Relaxed structures from a DFT study of Ge on Si's site at the C core of the Frank partial of vacancy type in SiC (P63mc)

They can include metastable forms and reference structures, such as a clean host or a free molecule. Learned potentials proposed many of the starting structures, and made any amorphous part.

The defect in the dipole's cell (C360GeSi359), relaxed in r2SCAN:
720
Lattice="15.9459 -19.0004 0.0069 16.0182 19.0004 0.1043 0 0 12.3107" pbc="T T T"
C 15.899 -14.163 0.02
Si 17.695 -13.536 0.045
Si 15.938 -10.964 0.034
C 15.942 -9.072 0.038
Si 3.466 0.324 0.026
C 3.548 2.272 0.039
C 17.712 -11.62 0.052
Si 21.258 -10.86 0.074
C 21.256 -8.977 0.07
Si 19.476 -8.421 0.061
Si 24.803 -8.034 0.074
C 19.49 -6.536 0.069
Si 15.996 -5.932 0.053
Si 21.244 -5.856 0.077
C 16.053 -4.063 0.074
C 21.263 -3.992 0.09
Si 12.585 -3.367 0.05
Si 17.811 -3.436 0.091
C 17.889 -1.563 0.124
C 12.73 -1.539 0.109
Si 11.024 -0.914 0.12
Si 16.151 -0.938 0.116
Si 21.364 -0.91 0.141
C 11.056 0.878 0.146
C 16.124 0.927 0.142
Si 14.387 1.542 0.132
C 8.952 2.932 0.114
Si 5.347 3.019 0.084
C 14.283 3.403 0.118
C 19.483 3.423 0.138
Si 10.725 3.751 0.114
Si 21.239 3.991 0.139
Si 16.023 4.055 0.122
C 5.348 4.944 0.073
C 10.679 5.606 0.101
Si 7.101 5.773 0.089
C 16.003 5.929 0.108
C 21.267 5.85 0.105
Si 12.452 6.374 0.102
Si 17.765 6.575 0.107
C 7.122 7.673 0.08
C 12.467 8.252 0.091
C 17.767 8.468 0.091
Si 10.659 8.684 0.086
Si 15.992 9.082 0.089
C 10.666 10.565 0.072
Ge 9.155 1.002 0.201
Si 19.535 1.553 0.196
C 21.27 0.919 0.287
C 8.053 -3.393 1.346
Si 8.007 -5.27 1.437
Si 6.115 0.441 1.374
C 25.253 0.464 1.359
C 16.756 -16.74 1.548
C 13.222 -14.039 1.533
C 9.727 -11.111 1.524
Si 13.284 -10.83 1.55
C 7.949 -8.408 1.497
Si 11.526 -8.171 1.531
C 11.548 -6.296 1.53
C 6.186 -5.678 1.489
Si 9.861 -3.084 1.538
C 2.638 -2.886 1.488
Si 4.475 -2.276 1.485
Si 24.232 -1.101 1.544
Si 0.751 0.335 1.524
Si 27.175 0.531 1.507
C 18.598 -14.173 1.588
Si 15.019 -13.483 1.556
Si 20.379 -13.467 1.618
C 15.039 -11.568 1.568
C 20.391 -11.551 1.612
Si 18.599 -10.974 1.595
C 18.601 -9.08 1.595
C 13.276 -8.942 1.554
C 23.928 -8.738 1.614
Si 16.833 -8.451 1.582
Si 22.123 -8.291 1.61
C 16.857 -6.564 1.592
C 22.126 -6.426 1.614
Si 13.361 -5.851 1.566
Si 18.62 -5.93 1.608
Si 23.873 -5.704 1.608
C 18.661 -4.059 1.627
C 13.432 -4.003 1.59
C 23.851 -3.885 1.603
Si 15.208 -3.426 1.614
Si 20.408 -3.399 1.635
Si 25.504 -2.974 1.602
C 29.11 -2.933 1.589
C 15.304 -1.561 1.649
Si 13.58 -0.932 1.647
C 4.375 -0.328 1.568
C 30.868 -0.302 1.598
C 6.282 2.42 1.635
C 27.353 2.519 1.59
Si 2.631 2.905 1.575
Si 29.173 3.027 1.617
Si 23.867 3.798 1.584
C 8.012 5.241 1.639
C 23.924 5.642 1.596
C 13.362 5.834 1.643
C 18.633 5.933 1.649
Si 25.745 5.996 1.616
Si 9.767 6.102 1.639
Si 15.119 6.535 1.644
Si 20.408 6.51 1.641
C 9.794 7.984 1.628
Si 7.98 8.386 1.619
C 15.122 8.422 1.631
C 20.415 8.392 1.624
Si 23.99 8.71 1.611
Si 13.329 8.942 1.628
Si 18.656 9.084 1.627
C 13.323 10.841 1.614
C 18.649 10.985 1.615
Si 11.515 11.3 1.61
Si 22.21 11.412 1.608
Si 16.865 11.64 1.613
C 11.502 13.215 1.6
C 16.852 13.563 1.602
Si 13.223 14.089 1.596
Si 18.654 14.188 1.601
Si 14.97 16.758 1.592
C 20.5 -1.54 1.672
C 10.014 -1.247 1.675
Si 18.742 -0.934 1.669
C 13.568 0.914 1.671
C 18.693 0.929 1.722
Si 11.826 1.488 1.678
Si 16.956 1.562 1.687
Si 7.999 3.34 1.656
C 11.663 3.305 1.655
C 16.886 3.438 1.664
C 22.081 3.36 1.683
Si 13.4 3.982 1.655
Si 18.633 4.058 1.672
C 8.775 -0.252 1.812
Si 22.161 1.517 1.866
C 7.415 -0.747 2.042
Si 7.227 -2.509 2.818
Si 24.47 1.275 2.843
Si 8.859 -7.881 3.033
C 8.864 -5.998 2.997
Si 5.341 -4.931 3.027
C 5.376 -2.972 3.003
C 14.022 -16.689 3.053
Si 15.851 -16.088 3.082
C 15.898 -14.163 3.097
Si 17.694 -13.536 3.122
Si 12.372 -13.302 3.071
C 17.711 -11.62 3.129
C 12.381 -11.392 3.084
Si 15.938 -10.964 3.111
Si 10.635 -10.585 3.066
C 15.942 -9.072 3.116
C 21.256 -8.976 3.147
C 10.611 -8.701 3.065
Si 14.186 -8.375 3.098
Si 19.476 -8.42 3.138
C 14.216 -6.5 3.107
C 19.49 -6.536 3.147
C 24.806 -6.164 3.146
Si 15.996 -5.932 3.13
Si 10.689 -5.614 3.063
Si 26.528 -5.266 3.145
C 10.759 -3.756 3.081
Si 12.586 -3.366 3.127
Si 22.999 -3.311 3.14
C 26.497 -3.338 3.139
Si 28.158 -2.333 3.122
C 23.161 -1.416 3.113
C 1.68 -0.307 3.067
C 28.046 -0.271 3.072
Si 3.516 0.334 3.107
Si 29.938 0.357 3.125
C 3.553 2.272 3.118
C 24.686 3.092 3.104
Si 26.532 3.321 3.134
Si 23.066 6.325 3.144
C 23.072 8.195 3.148
C 21.31 10.846 3.15
C 14.154 13.496 3.138
C 19.548 13.522 3.14
Si 15.938 14.194 3.139
C 15.905 16.123 3.132
Si 17.731 16.765 3.139
Si 21.257 -10.858 3.153
Si 24.803 -8.034 3.152
Si 21.244 -5.857 3.155
C 16.053 -4.062 3.152
C 21.263 -3.992 3.168
Si 17.811 -3.436 3.169
C 17.889 -1.563 3.201
C 12.74 -1.537 3.183
Si 11.04 -0.911 3.191
Si 16.15 -0.939 3.194
Si 21.364 -0.91 3.218
C 11.043 0.887 3.219
C 16.124 0.927 3.221
Si 14.386 1.542 3.21
C 8.957 2.843 3.191
Si 5.354 2.986 3.162
C 14.283 3.402 3.197
C 19.483 3.423 3.215
Si 10.719 3.735 3.192
Si 21.239 3.991 3.217
Si 16.023 4.055 3.2
C 5.349 4.932 3.155
C 26.592 5.241 3.154
C 10.676 5.595 3.179
Si 7.097 5.771 3.172
C 16.002 5.929 3.186
C 21.267 5.85 3.183
Si 12.45 6.37 3.18
Si 17.765 6.575 3.185
C 7.12 7.673 3.16
C 12.466 8.249 3.169
C 17.767 8.468 3.169
Si 10.659 8.683 3.164
Si 21.321 8.957 3.159
Si 15.991 9.081 3.167
C 10.666 10.564 3.151
C 15.979 10.985 3.155
Si 14.18 11.554 3.15
Si 19.549 11.598 3.151
Si 9.234 0.993 3.275
Si 19.535 1.553 3.274
C 21.27 0.919 3.365
C 8.058 -3.405 4.416
C 25.254 0.464 4.437
Si 8.008 -5.273 4.515
C 16.755 -16.739 4.624
C 13.222 -14.039 4.611
Si 15.019 -13.484 4.633
C 15.039 -11.568 4.645
C 9.727 -11.111 4.602
Si 13.284 -10.83 4.627
C 13.276 -8.942 4.632
C 7.949 -8.406 4.575
Si 11.525 -8.17 4.609
C 11.547 -6.295 4.608
Si 13.361 -5.851 4.643
C 6.186 -5.678 4.566
Si 9.865 -3.08 4.609
C 2.641 -2.881 4.568
Si 4.482 -2.273 4.561
Si 24.232 -1.101 4.622
Si 0.747 0.334 4.594
Si 27.176 0.531 4.584
Si 2.63 2.906 4.649
C 18.596 -14.173 4.665
Si 20.376 -13.465 4.689
C 20.39 -11.549 4.689
Si 18.598 -10.974 4.672
C 18.6 -9.08 4.673
C 23.929 -8.739 4.692
Si 16.833 -8.451 4.66
Si 22.123 -8.292 4.688
C 16.857 -6.564 4.67
C 22.126 -6.427 4.692
Si 18.62 -5.93 4.686
Si 23.873 -5.704 4.686
C 18.661 -4.059 4.705
C 13.431 -4.002 4.668
C 23.851 -3.885 4.68
Si 15.208 -3.426 4.692
Si 20.408 -3.399 4.713
Si 25.504 -2.974 4.679
C 29.11 -2.933 4.666
C 15.304 -1.561 4.728
C 20.5 -1.54 4.75
C 10.046 -1.242 4.738
Si 13.58 -0.933 4.727
Si 18.742 -0.934 4.747
C 4.418 -0.317 4.653
C 30.866 -0.302 4.672
C 13.564 0.913 4.75
C 6.289 2.404 4.708
C 27.353 2.519 4.668
Si 29.173 3.027 4.695
Si 8.009 3.317 4.726
C 11.662 3.302 4.734
C 16.887 3.438 4.742
Si 23.867 3.798 4.661
Si 13.398 3.981 4.733
Si 18.633 4.058 4.749
C 8.016 5.223 4.711
C 23.924 5.642 4.674
C 13.361 5.833 4.721
C 18.633 5.933 4.727
Si 25.745 5.996 4.693
Si 9.766 6.096 4.716
Si 15.119 6.535 4.722
Si 20.408 6.51 4.719
C 9.794 7.98 4.705
Si 7.98 8.386 4.697
C 15.121 8.422 4.709
C 20.415 8.392 4.702
Si 23.99 8.711 4.688
Si 13.328 8.94 4.705
Si 18.656 9.085 4.705
C 13.322 10.84 4.691
C 18.649 10.985 4.693
Si 11.515 11.3 4.687
Si 22.21 11.413 4.686
Si 16.866 11.641 4.691
C 11.502 13.215 4.677
C 16.854 13.565 4.68
Si 13.223 14.089 4.674
Si 18.656 14.191 4.679
Si 14.969 16.758 4.668
C 8.832 -0.21 4.798
C 18.693 0.929 4.8
Si 11.821 1.485 4.757
Si 16.956 1.562 4.765
C 22.081 3.36 4.761
Si 22.161 1.517 4.944
C 7.49 -0.743 4.962
Si 6.107 0.482 5.107
Si 7.252 -2.537 5.888
Si 24.47 1.275 5.92
C 14.023 -16.689 6.131
Si 12.372 -13.302 6.148
Si 10.635 -10.585 6.143
C 10.611 -8.701 6.143
Si 8.859 -7.88 6.112
C 8.864 -5.997 6.076
Si 10.688 -5.611 6.141
Si 5.344 -4.93 6.104
C 5.388 -2.964 6.078
C 1.656 -0.311 6.138
C 28.047 -0.271 6.15
Si 15.852 -16.088 6.16
C 15.899 -14.164 6.175
Si 17.694 -13.536 6.2
C 17.711 -11.62 6.207
C 12.381 -11.392 6.162
Si 15.938 -10.964 6.189
Si 21.258 -10.862 6.23
C 15.942 -9.072 6.193
C 21.257 -8.979 6.225
Si 14.186 -8.375 6.176
Si 19.477 -8.421 6.216
Si 24.803 -8.034 6.23
C 14.216 -6.5 6.184
C 19.491 -6.536 6.225
C 24.807 -6.164 6.224
Si 15.997 -5.932 6.208
Si 21.244 -5.857 6.232
Si 26.528 -5.266 6.222
C 16.053 -4.063 6.23
C 21.263 -3.992 6.246
C 10.757 -3.752 6.158
Si 12.585 -3.365 6.205
Si 17.812 -3.436 6.246
Si 22.999 -3.311 6.217
C 26.497 -3.338 6.217
Si 28.159 -2.333 6.2
C 23.16 -1.416 6.191
Si 3.466 0.325 6.181
Si 29.941 0.358 6.203
C 3.547 2.272 6.194
Si 5.344 3.021 6.238
C 24.686 3.092 6.182
Si 26.532 3.321 6.212
C 5.346 4.945 6.228
C 26.592 5.241 6.232
Si 7.102 5.766 6.245
Si 23.066 6.325 6.222
C 7.122 7.669 6.235
C 12.465 8.248 6.246
C 23.072 8.195 6.226
C 17.767 8.468 6.246
Si 10.659 8.682 6.241
Si 21.321 8.957 6.237
Si 15.991 9.081 6.245
C 10.666 10.563 6.228
C 21.31 10.847 6.227
C 15.979 10.985 6.232
Si 14.18 11.554 6.228
Si 19.55 11.599 6.229
C 14.154 13.495 6.215
C 19.55 13.525 6.218
Si 15.937 14.193 6.217
C 15.902 16.121 6.209
Si 17.726 16.761 6.216
C 17.89 -1.563 6.279
C 12.738 -1.537 6.264
Si 11.035 -0.915 6.274
Si 16.152 -0.939 6.271
Si 21.364 -0.91 6.296
C 11.034 0.883 6.302
C 16.124 0.927 6.298
Si 9.223 0.982 6.345
Si 14.387 1.542 6.287
C 8.954 2.836 6.269
C 14.283 3.402 6.274
C 19.483 3.423 6.293
Si 10.718 3.731 6.27
Si 21.239 3.991 6.294
Si 16.023 4.055 6.278
C 10.675 5.592 6.257
C 16.002 5.929 6.263
C 21.267 5.85 6.26
Si 12.449 6.369 6.258
Si 17.765 6.575 6.262
C 21.27 0.918 6.442
Si 19.535 1.553 6.351
C 8.055 -3.389 7.505
Si 6.106 0.454 7.518
C 25.253 0.464 7.514
C 6.188 -5.675 7.644
Si 8.008 -5.266 7.594
C 2.638 -2.885 7.644
Si 4.475 -2.273 7.641
C 16.756 -16.74 7.703
C 18.597 -14.173 7.744
C 13.222 -14.039 7.688
Si 15.019 -13.484 7.711
C 15.039 -11.568 7.723
C 9.727 -11.111 7.679
Si 18.598 -10.975 7.75
Si 13.284 -10.83 7.705
C 13.276 -8.942 7.709
Si 16.833 -8.451 7.738
C 7.949 -8.408 7.652
Si 11.526 -8.171 7.686
C 16.857 -6.564 7.747
C 11.549 -6.296 7.684
Si 13.361 -5.851 7.72
C 13.433 -4.003 7.745
Si 9.862 -3.077 7.69
C 29.11 -2.933 7.744
Si 24.232 -1.101 7.699
C 4.373 -0.327 7.723
Si 0.752 0.335 7.68
Si 27.175 0.531 7.662
C 27.353 2.519 7.745
Si 2.631 2.905 7.73
Si 23.867 3.798 7.739
Si 14.97 16.758 7.747
Si 20.378 -13.468 7.773
C 20.39 -11.552 7.768
C 18.601 -9.08 7.751
C 23.929 -8.739 7.768
Si 22.123 -8.292 7.766
C 22.126 -6.427 7.77
Si 18.62 -5.93 7.764
Si 23.873 -5.704 7.763
C 18.661 -4.059 7.782
C 23.851 -3.885 7.758
Si 15.209 -3.426 7.77
Si 20.408 -3.399 7.791
Si 25.503 -2.973 7.757
C 15.307 -1.561 7.805
C 20.5 -1.54 7.827
C 10.022 -1.238 7.818
Si 13.583 -0.933 7.803
Si 18.742 -0.935 7.825
C 30.868 -0.302 7.753
C 13.565 0.913 7.825
Si 11.823 1.485 7.835
Si 16.956 1.562 7.842
C 6.277 2.421 7.79
Si 29.172 3.027 7.772
Si 8.003 3.315 7.804
C 11.662 3.302 7.811
C 16.887 3.438 7.82
C 22.081 3.36 7.838
Si 13.399 3.981 7.811
Si 18.633 4.058 7.827
C 8.016 5.223 7.788
C 23.924 5.642 7.751
C 13.362 5.833 7.799
C 18.633 5.933 7.804
Si 25.745 5.996 7.771
Si 9.766 6.096 7.793
Si 15.119 6.535 7.799
Si 20.408 6.51 7.796
C 9.794 7.98 7.782
Si 7.98 8.385 7.772
C 15.121 8.422 7.786
C 20.415 8.392 7.779
Si 23.99 8.71 7.765
Si 13.328 8.94 7.783
Si 18.656 9.085 7.782
C 13.322 10.84 7.769
C 18.649 10.986 7.77
Si 11.515 11.3 7.765
Si 22.211 11.414 7.764
Si 16.866 11.641 7.769
C 11.502 13.215 7.755
C 16.853 13.563 7.758
Si 13.223 14.089 7.751
Si 18.655 14.19 7.756
C 8.786 -0.209 7.893
C 18.693 0.929 7.877
Si 22.161 1.517 8.022
C 7.428 -0.73 8.135
Si 7.235 -2.487 8.973
Si 24.47 1.275 8.998
C 14.022 -16.689 9.208
Si 15.851 -16.088 9.237
Si 12.372 -13.302 9.226
C 12.382 -11.393 9.24
Si 10.636 -10.585 9.221
C 10.611 -8.702 9.22
Si 8.86 -7.882 9.188
C 8.866 -6.001 9.15
Si 10.69 -5.614 9.216
Si 5.345 -4.926 9.182
C 10.76 -3.756 9.232
C 5.382 -2.964 9.158
C 1.681 -0.307 9.223
C 28.046 -0.271 9.227
C 15.899 -14.163 9.253
Si 17.694 -13.536 9.278
C 17.711 -11.62 9.285
Si 15.938 -10.964 9.267
Si 21.258 -10.859 9.307
C 15.942 -9.072 9.271
C 21.256 -8.977 9.302
Si 14.186 -8.375 9.254
Si 19.476 -8.42 9.294
Si 24.803 -8.034 9.307
C 14.216 -6.5 9.262
C 19.49 -6.536 9.302
C 24.806 -6.165 9.302
Si 15.996 -5.932 9.286
Si 21.244 -5.857 9.31
Si 26.528 -5.266 9.3
C 16.053 -4.062 9.308
C 21.263 -3.992 9.323
Si 12.587 -3.366 9.281
Si 17.811 -3.436 9.324
Si 22.999 -3.311 9.295
C 26.497 -3.338 9.294
Si 28.158 -2.333 9.278
C 12.74 -1.537 9.337
C 23.161 -1.416 9.268
Si 11.04 -0.913 9.341
Si 3.517 0.334 9.264
Si 29.938 0.357 9.281
C 3.553 2.272 9.275
C 8.956 2.841 9.35
Si 5.354 2.985 9.319
C 24.686 3.092 9.259
Si 26.532 3.321 9.29
Si 10.718 3.734 9.348
C 5.349 4.931 9.31
C 26.592 5.241 9.31
C 10.676 5.594 9.334
Si 7.097 5.77 9.318
C 16.002 5.929 9.341
C 21.267 5.85 9.338
Si 23.066 6.325 9.299
Si 12.45 6.37 9.335
Si 17.765 6.575 9.34
C 7.12 7.672 9.31
C 12.466 8.249 9.324
C 23.072 8.195 9.303
C 17.767 8.468 9.324
Si 10.659 8.683 9.318
Si 21.321 8.957 9.314
Si 15.991 9.082 9.323
C 10.666 10.564 9.305
C 21.31 10.846 9.304
C 15.979 10.985 9.31
Si 14.18 11.554 9.305
Si 19.55 11.6 9.307
C 14.154 13.496 9.293
C 19.55 13.525 9.296
Si 15.938 14.194 9.295
C 15.905 16.123 9.287
Si 17.731 16.765 9.295
C 17.889 -1.563 9.357
Si 16.15 -0.939 9.35
Si 21.364 -0.91 9.374
C 11.04 0.886 9.376
C 16.124 0.927 9.376
Si 9.229 0.989 9.41
Si 14.386 1.542 9.365
Si 19.535 1.553 9.429
C 14.283 3.402 9.352
C 19.483 3.423 9.371
Si 21.239 3.991 9.372
Si 16.023 4.055 9.355
C 21.27 0.919 9.52
C 8.063 -3.417 10.568
C 25.253 0.464 10.592
C 7.95 -8.407 10.73
C 6.186 -5.679 10.721
Si 8.01 -5.28 10.668
C 2.642 -2.881 10.723
Si 4.482 -2.272 10.716
Si 0.747 0.334 10.749
Si 27.176 0.531 10.74
C 16.755 -16.739 10.779
C 18.597 -14.173 10.821
C 13.223 -14.039 10.766
Si 15.019 -13.484 10.789
Si 20.377 -13.465 10.844
C 15.039 -11.568 10.801
C 20.39 -11.549 10.844
C 9.727 -11.111 10.757
Si 18.598 -10.974 10.827
Si 13.284 -10.83 10.783
C 18.6 -9.08 10.828
C 13.276 -8.942 10.787
C 23.928 -8.738 10.846
Si 16.833 -8.451 10.815
Si 22.123 -8.292 10.843
Si 11.525 -8.171 10.764
C 16.857 -6.564 10.825
C 22.126 -6.426 10.848
C 11.547 -6.295 10.762
Si 13.361 -5.851 10.798
Si 18.62 -5.93 10.841
Si 23.873 -5.704 10.841
C 13.431 -4.003 10.823
C 23.851 -3.885 10.836
Si 15.207 -3.426 10.848
Si 9.867 -3.09 10.763
Si 25.504 -2.974 10.835
C 29.11 -2.933 10.822
Si 24.232 -1.101 10.777
C 4.418 -0.316 10.81
C 30.866 -0.302 10.828
C 27.353 2.519 10.823
Si 2.63 2.905 10.805
Si 23.867 3.798 10.817
C 23.924 5.642 10.829
Si 25.745 5.996 10.848
Si 7.98 8.386 10.85
Si 23.99 8.71 10.843
C 13.322 10.841 10.846
C 18.649 10.985 10.848
Si 11.515 11.3 10.842
Si 22.209 11.412 10.841
Si 16.866 11.641 10.846
C 11.501 13.215 10.833
C 16.854 13.565 10.835
Si 13.223 14.089 10.829
Si 18.657 14.191 10.834
Si 14.969 16.758 10.824
C 18.661 -4.059 10.86
Si 20.408 -3.399 10.868
C 15.302 -1.56 10.884
C 20.5 -1.54 10.905
C 10.04 -1.251 10.883
Si 13.576 -0.933 10.883
Si 18.742 -0.934 10.902
C 8.816 -0.261 10.883
C 13.565 0.913 10.903
Si 11.821 1.486 10.912
Si 16.956 1.562 10.92
C 6.294 2.401 10.866
Si 29.173 3.027 10.85
Si 8.005 3.339 10.874
C 11.662 3.304 10.889
C 16.887 3.438 10.897
C 22.081 3.36 10.916
Si 13.399 3.982 10.888
Si 18.633 4.058 10.905
C 8.012 5.239 10.86
C 13.362 5.834 10.877
C 18.633 5.933 10.882
Si 9.767 6.102 10.869
Si 15.119 6.535 10.877
Si 20.408 6.51 10.874
C 9.794 7.984 10.859
C 15.121 8.422 10.864
C 20.415 8.392 10.857
Si 13.329 8.941 10.86
Si 18.656 9.085 10.86
C 18.693 0.929 10.955
C 7.48 -0.779 11.079
Si 22.161 1.517 11.099
Si 6.115 0.469 11.265
Si 7.251 -2.556 12.031
Si 24.47 1.275 12.076
C 8.865 -6.001 12.231
C 5.386 -2.97 12.232
C 14.023 -16.689 12.286
Si 15.852 -16.088 12.315
Si 12.372 -13.302 12.304
C 12.381 -11.393 12.317
Si 10.636 -10.585 12.299
C 10.611 -8.702 12.298
Si 14.186 -8.375 12.331
Si 8.859 -7.882 12.267
C 14.216 -6.5 12.339
Si 10.688 -5.614 12.297
Si 5.343 -4.934 12.259
C 10.757 -3.755 12.315
C 23.16 -1.416 12.346
C 1.657 -0.311 12.294
C 28.047 -0.271 12.305
C 24.686 3.092 12.337
C 24.806 -6.164 12.379
Si 26.528 -5.266 12.378
Si 22.999 -3.311 12.373
C 26.497 -3.338 12.372
Si 28.159 -2.333 12.355
Si 29.941 0.358 12.358
Si 26.532 3.321 12.367
C 26.592 5.241 12.387
Si 23.066 6.324 12.377
C 23.072 8.195 12.381
Si 21.321 8.956 12.392
C 21.31 10.846 12.383
C 15.979 10.985 12.387
Si 14.18 11.554 12.383
Si 19.549 11.598 12.384
C 14.154 13.495 12.37
C 19.549 13.523 12.373
Si 15.937 14.193 12.372
C 15.902 16.121 12.364
Si 17.726 16.76 12.371
